{"formula": "D03 Fe3Ge", "case": "Ni_Fe (next to 4 Fe and 4 Ge), sublattice concentration 1/24", "xc": "PBEsol", "energy of substitution [eV]": -0.11}
{"formula": "Zr-Rh-Pd-Al compound Zr3RhPd2Al3", "sg": "P-62m", "xc": "PET-MAD-S 1.6 (machine-learned potential)", "remark": "doubtful: it relaxed to a cell whose proportions differ from the given one's by over 8%", "bulk modulus B0 [GPa]": 140}
{"formula": "orthorhombic perovskite BaTiO3", "case": "Zr_Ti, sublattice concentration 1/8", "xc": "r2SCAN0", "theoretical widest DOS gap near the Fermi level EF [eV]": 4.875, "theoretical gap between the highest occupied and lowest unoccupied levels [eV]": 4.875, "measured": "BaTiO3 (P4mm): band gap = 3.3 eV (n-type)"}
{"formula": "magnesium zinc oxide (MgZn2O3)", "sg": "P-3m1", "case": "(10-10)-oriented surface, thickness t = 5.2 Å", "xc": "r2SCAN+D3(BJ)", "ionisation energy [eV]": 5.12}
{"formula": "Nb-Rh-Al compound NbRhAl2", "case": "(110)-oriented film, slab thickness of about 8 Å, indexed in the ordered cell, Al atoms nearest the surface replaced with Ru", "xc": "PBEsol", "average nearest-neighbor distance ⟨dNN⟩ [Å]": 2.496, "z_max − z_min of the atomic positions [Å]": 6.329, "distance from a substituent to the closest unsubstituted atom of the slab [Å]": 2.533}
{"formula": "Ag2SnGeTe4", "sg": "Fmm2", "case": "neutral H_i, 32 atoms per supercell", "xc": "r2SCAN", "electronic density of states near the Fermi level (within about 0.4 eV) [states/eV per atom]": 0.197}
{"formula": "Ca-V-Ga compound CaV2Ga4", "sg": "I4/mmm", "case": "(101)-oriented surface, thickness t = 8.1 Å", "xc": "r2SCAN", "surface energy γ [J/m²]": 1.46}
{"formula": "Nb-Cu-Al compound NbCuAl", "sg": "I4mm", "xc": "LDA", "electronic density of states near the Fermi level (within about 0.4 eV) [states/eV per atom]": 0.412}
{"formula": "gamma-Ti3O5", "sg": "C2/c", "case": "Si_O (site 1 of 3), sublattice concentration 1/20", "xc": "r2SCAN", "electronic density of states near the Fermi level (within about 0.4 eV) [states/eV per atom]": 0.579}
{"formula": "BeZn3Te3S", "sg": "R3m", "xc": "r2SCAN", "electron effective mass [m_0]": 0.26}
{"formula": "Zr12C6AsP2Se3", "sg": "P-62m", "xc": "SevenNet-0 (machine-learned potential)", "cell volume per atom [A^3/atom]": 16.4}
{"formula": "CdSiPAs", "sg": "I212121", "case": "Bi_As, x_Bi = 25%", "xc": "r2SCAN+SOC", "theoretical widest DOS gap near the Fermi level EF [eV]": 0.882, "theoretical gap between the highest occupied and lowest unoccupied levels [eV]": 0.882}
{"formula": "yttrium nickel arsenide (Y5Ni2As)", "sg": "Fmmm", "case": "neutral As_i, 32-atom supercell, referenced to the pure elements", "xc": "r2SCAN", "formation energy E_f [eV]": -1.96}
{"formula": "Cr5Ir4", "sg": "I4/mmm", "xc": "r2SCAN", "electronic density of states near the Fermi level (within about 0.4 eV) [states/eV per atom]": 1.165}
{"formula": "La2Ta2O5Se2", "sg": "I4/mmm", "case": "(101) surface, 12.0 Å film", "xc": "SOGGA", "remark": "doubtful: it includes the strain energy of another functional's geometry", "surface energy γ [J/m²]": 0.95}
{"formula": "LaBr3", "case": "(0001) film, about 11 Å thick, with I for the outermost Br", "xc": "TASK", "theoretical minimum direct energy gap [eV]": 3.407}